* SnGeSe2, sheet, +4.5% biaxial strain in its plane: rev-vdW-DF2 mean distance to the nearest neighbour 2.631 Å, height between the outermost atoms 8.298 Å, shortest distance from Sn to its first shell of neighbours 2.742 Å, longest distance from Sn to its first shell of neighbours 2.837 Å
* tetragonal AlIn₂YN₄ [I4̄m2], on the lattice of YSc2AlN4: DFT (PBE) mean distance to the nearest neighbour 2.140 Å, mean distance from the In site to its 6 nearest neighbours 2.317 Å
* GeBiSbTe₄, 2D sheet, +0.5% biaxial strain in its plane: DFT (PBE) mean distance to the nearest neighbour 3.015 Å, height between the outermost atoms 11.20 Å, shortest distance from Sb to its first shell of neighbours 3.031 Å, longest distance from Sb to its first shell of neighbours 3.200 Å
* tetragonal Ta₃Nb [P4/mmm], on the lattice of NbMo3: DFT (PBEsol) mean distance to the nearest neighbour 2.738 Å, mean distance from the Ta site to its 8 nearest neighbours 2.738 Å
* cubic Cu₃Pd [Pm3̄m], on the lattice of PdAu3: DFT (PBEsol) mean distance to the nearest neighbour 2.848 Å, mean distance from the Cu site to its 12 nearest neighbours 2.848 Å
* Al2AsSb [F-43m], -1.5% biaxial strain in the (001) plane, other dimensions held: DFT (PBEsol) mean distance to the nearest neighbour 2.505 Å, shortest distance from Al to its first shell of neighbours 2.470 Å, longest distance from Al to its first shell of neighbours 2.613 Å
* LiH [Fm-3m], -3.6% biaxial strain in the (111) plane, other dimensions held: DFT (PBEsol) mean distance to the nearest neighbour 1.943 Å, shortest distance from H to its first shell of neighbours 1.943 Å, longest distance from H to its first shell of neighbours 1.943 Å
* hexagonal Nb₂TaTi₃C₆ [P6̄], on the lattice of V3TaNb2C6: DFT (PBEsol) mean distance to the nearest neighbour 2.112 Å, mean distance from the Ti site to its first shell of neighbours 2.117 Å
* famatinite-type Cu₃AsSe₄, +2% biaxial strain in the (001) plane, other dimensions held: DFT (r2SCAN) mean distance to the nearest neighbour 2.424 Å, shortest distance from Cu to its first shell of neighbours 2.412 Å, longest distance from Cu to its first shell of neighbours 2.442 Å
* monoclinic MoWTe₄ [C2/m], +1.5% uniaxial strain along [010], other dimensions held: rev-vdW-DF2 mean distance to the nearest neighbour 2.733 Å, shortest distance from W to its first shell of neighbours 2.732 Å, longest distance from W to its first shell of neighbours 2.745 Å
* tetragonal InSe (indium monoselenide) [I4/mcm], on the lattice of InTe: DFT (PBEsol) mean distance to the nearest neighbour 2.869 Å, mean distance from the Se site to its 2 nearest neighbours 2.648 Å
* tetragonal SnTiBa₂O₆ [P4/mmm], +2.4% biaxial strain in the (001) plane, other dimensions held: DFT (PBEsol) mean distance to the nearest neighbour 2.195 Å, shortest distance from O to its first shell of neighbours 1.947 Å, longest distance from O to its first shell of neighbours 2.096 Å